Calculated properties

AlN, zinc-on-aluminum substitution, charge 0, spin 1/2, about C3v symmetry, nucleus: Zn with 4 N at 1.97 to 2.23 Å, part of the defect, 2.23 Å from the atom with the most spin; HSE06 hybrid DFT (remark: the isotropic part lacks core polarization); ⁶⁷Zn HFC tensor eigenvalue of least magnitude -32.4 MHz; principal component of A(⁶⁷Zn) with the second-largest absolute value -58.4 MHz; ⁶⁷Zn principal hyperfine coupling constant (largest in magnitude) -58.4 MHz
CoSi$_2$ in No. 225, random substitution of cobalt by platinum, concentration 36% on the cobalt sublattice, 12.1 per 100 sites overall, frozen ions, orientationally averaged; r²SCAN + Kubo-Greenwood on PBEsol geometries (remark: the extrapolation to zero broadening is over 20% unsure); ρ$_0$ 12.7 uOhm cm; residual resistivity per unit defect concentration 1.1 μΩ cm per % of sites
the reaction Rh(CH2CHCH2)2* + O* → Rh(CH2CHCH2)* + CH2CH(CH2)O* on Rh(100); harmonic transition-state theory on r²SCAN+rVV10//rev-vdW-DF2 (remark: the same calculation in rev-vdW-DF2 missed its lab check on barriers; only an estimate, as no saddle converged); log10 of the forward rate constant in site⁻¹ s⁻¹ at 200 °C and unit coverages -3.0; log10 of the forward rate constant in site⁻¹ s⁻¹ at 300 °C and unit coverages -0.3; log10 of the forward rate constant in site⁻¹ s⁻¹ at 400 °C and unit coverages 1.5; log10(k$_{rev}$/s⁻¹) at 300 °C, per site at unit coverages 7.5
HfO$_2$ in No. 29, carbon-on-oxygen substitution neighboring a scandium-on-hafnium substitution, ground-state configuration in each charge state; r2SCAN meta-GGA (remark: not checked against measurements); trace of the relaxation volume tensor for q = +3, E$_F$ at the VBM 8.2 Å^3; charge-state +3 relaxation volume, Fermi level pinned to the conduction band edge 13.5 Å^3; change in formation energy per unit tensile biaxial strain in the (001) plane for charge state +3 with the Fermi level at the valence band maximum -160 meV/%; slope of defect formation energy vs. tensile strain, uniaxial stress along [100], charge +3, Fermi level at the valence band edge -76 meV/%
silicon vacancy near the interface between SiO$_2$ and Si$_{0.75}$Ge$_{0.25}$(110) strained to the Si lattice, distance into Si$_{0.75}$Ge$_{0.25}$ from interface 2: 6.5 Å, first coordination shell of 2 Ge and 2 Si; HSE06 hybrid DFT (remark: one site in one model; one charge is only metastable; a nearby site is lower; a lower state of another sort isn't counted; the defect moves or rebonds away from this site; this method missed its lab check); ε(-2/-3) − E$_{VBM}$, Si$_{0.75}$Ge$_{0.25}$ 1.15 eV; E$_C$ − E$_t$ (-2/-3, Si$_{0.75}$Ge$_{0.25}$) -0.25 eV; trap energy E$_T$ − E$_V$ for the -2/-3 transition, with respect to the a-SiO$_2$ valence band 5.00 eV; E$_{CBM}$(a-SiO$_2$) − ε(-2/-3) 2.47 eV
Sn→Ir substitution (Sn in place of Ir) at the Σ3 (112)[1$\bar{1}$0] symmetric tilt GB in CsCl-structure IrAl, 1 solute atom per 0.88 nm²; RPBE (remark: not checked against measurements); minimum segregation energy over all sites, relative to a substitutional site in bulk IrAl (negative if bound) -1.44 eV
gas-phase abstraction by a Br atom from Ru(C4H6)(PhEt) giving Ru(cyclo[C(CHCH$_3$)CHCHCHCHCH])(CH$_2$CHCHCH$_2$) and HBr, PhEt: ethylbenzene; PBE0-D3(BJ)//ωB97X-D3(BJ) (remark: the same calculation in ωB97M-V missed its lab check on activation energies; the saddle lies below the separated products); enthalpy of activation at 298 K (doublet pathway, from separated reactants) -40.0 kJ mol⁻¹
(110) facet of NiF$_2$, reaction Ni* + 2 F* + HBr(g) → Ni vacancy + NiFBr(g) + HF(g) at a top Ni atom (originally bonded to 5 F), 1.20 nm^2 surface supercell; r²SCAN+rVV10 (remark: this method missed its lab check on which materials etch); overall reaction energy per atom removed 4.93 eV
monoclinic-phase (001) HfO$_2$ on top of a-SiO$_2$, Hf atom (bonded to 6 O at 2.04 to 2.37 Å; 2.1 Å from the defect's centre; 1.5 Å into the monoclinic HfO2 from the interface) at an O vacancy (charge -2; 3.4 Å into the monoclinic HfO2 from the interface) in a stack; HSE06 ΔSCF (remark: atoms' shifts narrowly missed their lab check; one small model of the interface; the frozen core made Hf's shifts 21% too large in test molecules); Hf 4f XPS chemical shift from the mean line inside the monoclinic HfO$_2$ layer of the defect-free stack -2.22 eV
Br⁻ + AlBr$_2$·py channel in gas-phase DEA to the pyridine adduct AlBr$_3$·py, py: pyridine; CCSD(T)//ωB97X-D3(BJ) (remark: not checked against measurements); E$_{th}$ (thermochemical, 0 K) 1.31 eV
polar orthorhombic (Pca21) HfO$_2$ with Mg on 3.12% of the cation sites and W on 3.12% of the cation sites, fully relaxed, one Hf$_{30}$MgWO$_{64}$ SQS, lowest unconstrained polarization switching pathway found for 32 f.u.; HSE06 on r²SCAN+rVV10 geometries; theoretical band gap (at the transition state) 3.89 eV
Er-doped Pbcn HfO$_2$ (6.25 cat.% Er) with compensating O vacancies on 1.56% of O sites, polar-phase (001) in-plane lattice, ε$_∥$ = -2%, this phase in its lowest-energy epitaxial orientation, single quasirandom Hf$_{30}$Er$_2$O$_{63}$ supercell; r2SCAN meta-GGA (remark: not checked against measurements); total energy relative to the ferroelectric orthorhombic (Pca2_1) film 16.9 meV per formula unit
Al$_8$SbAs$_7$ in No. 216, fluorine-on-antimony substitution, alloy with an ordered atomic arrangement; DD-RSH-CAM; E(2+/0) - E$_{VBM}$ 0.66 eV; E$_{CBM}$ - E(2+/0) 1.12 eV
N substituting for O near the a-HfO$_2$/a-InGa$_3$Zn$_2$O$_8$ interface, mixed Hf/Zn coordination (3 Hf, 1 Zn), 1.9 Å inside a-HfO$_2$ from interface 1; HISS (remark: one site in one model; includes a wider rearrangement of the stack; not converged with the cell's size; the same calculation in HSE06 missed its lab check); trap energy E$_T$ − E$_V$ for the +5/+4 transition, with respect to the a-InGa$_3$Zn$_2$O$_8$ valence band 2.31 eV; trap energy E$_T$ − E$_V$ for the +4/-1 transition, with respect to the a-InGa$_3$Zn$_2$O$_8$ valence band 3.35 eV
single nickel adatom on copper (111) subjected to 3% in-plane biaxial compression; RPBE (remark: not checked against measurements; functionals disagree on its spin); E$_a$ for hopping along the fast-diffusion direction 0.026 eV
MgO(100) (clean surface), F atom (in C4F5; bonded to C, and to Mg of the surface; one of 2 alike) of reacted hexafluorobutadiene (split into C4F5 (on Mg and O) and F (on Mg)), adsorbed at a surface density of 0.71 × 10¹⁴ per cm²; r²SCAN on r²SCAN+rVV10 geometries (remark: other products may be lower); Q$_{Bader}$ of F (ground state) -0.70 e; q$_{Bader}$(F) with the core hole (hole charge included) 0.01 e; change in adsorbate Bader electron population from the ground state to the core-hole state (overestimates electron transfer) 0.13; peak-to-peak variation of the initial-state fluorine 1s shift among like atoms 0.11 eV
SnS-type monolayer of Sn$_2$SeTe (Sn and Se above, Sn and Te below), homogeneous polarization reversal with the lattice held fixed; r2SCAN meta-GGA (remark: not checked against measurements); activation barrier for polarization switching 118.81 meV per 4-atom cell
lone Zn adatom at an A-type step edge on the Zn(0001) surface; transition-state theory on PBEsol with r²SCAN+rVV10's prefactor (remark: the same calculation in r2SCAN+rVV10 missed its lab check on barriers; the prefactor is assumed, and may be tenfold off); per-path rate constant for interlayer exchange down the step at 25 °C 2.9e+10 s⁻¹
reaction Ir(hfac)(CO)2* → Ir(CO)2* + hfac* on Ir(211) precovered with 7.7 O per nm², 1.82 nm² cell, hfac: hexafluoroacetylacetonate; rev-vdW-DF2 (remark: this method missed its lab check on clean surfaces' barriers; it binds differently on the clean surface); coverage-induced shift of the transition-state energy from its clean-surface value, both relative to the gas phase 3.48 eV
amorphous oxide with a metal composition of In:Ga:Zn = 3:1:1, In atom (neighbours O at 2.08, 2.13, 2.13, 2.14 and 2.26 Å; nearest metal Zn at 3.15 Å; 5.05 Å from the defect) at an O vacancy holding one H (charge 0; as H on metal; the missing O was bonded to 2 In and 1 Zn; nearest metals In at 1.9 Å, Zn at 2.0 Å, In at 2.5 Å, Ga at 3.3 Å and In at 3.5 Å); HSE06 on r²SCAN geometries (remark: not checked against measurements; a learned potential made the glass; it may ionize in a larger cell; this method's Ga and In couplings were 30 to 70% too small in two measured radicals; the isotropic part lacks core polarization; this form is never the stable one in HSE06); ¹¹⁵In Fermi contact hyperfine coupling 92.0 MHz; principal value of A(¹¹⁵In) with the smallest magnitude 90.0 MHz; ¹¹⁵In HFCC (intermediate-magnitude principal component) 91.0 MHz; principal hyperfine parameter A$_{ii}$ of ¹¹⁵In (largest in magnitude) 94.0 MHz
Pb solute atom in the [001]-tilt Σ5 (310) symmetric grain boundary of bcc Mo, 1 solute atom per 0.78 nm²; RPBE (remark: only its sign in r2SCAN was checked against measurements); Rice-Wang change in work of separation per solute atom, solute at its most stable site on either fracture surface (negative if embrittling) -2.96 eV
a 2-atom Mn cluster on TiN(111), with a full layer of O in the places of the next N, lowest form found, unreacted with the surface; RPBE (remark: the same calculation in r2SCAN+rVV10 missed its lab check; an idealized termination); per-atom dissociation energy of the supported cluster into isolated adatoms -0.18 eV; ΔE for detaching one adatom to infinite separation on the surface -0.36 eV; per-atom atomization energy of the supported cluster, to free atoms and the bare surface 1.90 eV
(001)-oriented polar orthorhombic HfO$_2$ (space group Pca2_1) between short-circuited (110)-oriented tungsten electrodes, 8 cation planes thick, bcc W strained to fit the film, abrupt single-domain model, polarization counted from cubic fluorite, with 1 O removed for each outermost cation at its top interface; RPBE on r²SCAN+rVV10 geometries (remark: not checked against measurements; such voltages were far off in lab checks, mostly with the wrong sign); internal bias voltage at zero displacement field (top minus bottom electron barrier height) -0.76 V
Mg_Si at the (112)[1$\bar{1}$0] symmetric tilt grain boundary in C11b WSi$_2$, solute replacing Si at the GB plane, 0.82 nm² of boundary per solute atom; r2SCAN meta-GGA (remark: not checked against measurements; the solute relaxes over 1 Å off that site); segregation energy from substitutional solution in the WSi$_2$ bulk (negative when the solute is bound) -0.54 eV